Simulation summary

formula  case  theory  remark  result
surface reaction SiHF_ads → SiF_ads + H_ads on single-crystal Mo(321)  -  harmonic transition-state theory on r2SCAN+rVV10//rev-vdW-DF2  the same calculation in rev-vdW-DF2 missed its lab check on barriers  200 °C forward rate constant, log10(k/s⁻¹) 13.0; 300 °C forward rate constant, log10(k/s⁻¹) 13.1; 400 °C forward rate constant, log10(k/s⁻¹) 13.1; log10 of the reverse reaction rate per site in s⁻¹ at unit coverages and 300 °C 8.4
reaction Ru(EtCp)2* → Ru(EtCp)* + (EtCp)* on Ru(0001) precovered with 7.5 O per nm²  slab cell with a surface area of 1.59 nm²  harmonic transition-state theory on r2SCAN+rVV10//rev-vdW-DF2  the same calculation in rev-vdW-DF2 missed its lab check on clean surfaces' barriers; DFT didn't follow the whole path; may be too fast, as any rise to the separated fragments isn't counted  200 °C forward rate constant, log10(k/s⁻¹) -6.2; 300 °C forward rate constant, log10(k/s⁻¹) -2.8; 400 °C forward rate constant, log10(k/s⁻¹) -0.4; log10 of the reactive sticking coefficient at 300 °C, neglecting site blocking by the layer -6.8